compound  symmetry  functional  real part of the refractive index at 589 nm with the electric field perpendicular to c  refractive index along the c axis at 589 nm
CsScSe₄  P4/nbm  r2SCAN+rVV10 shifted to the HSE06 gap  3.50  2.50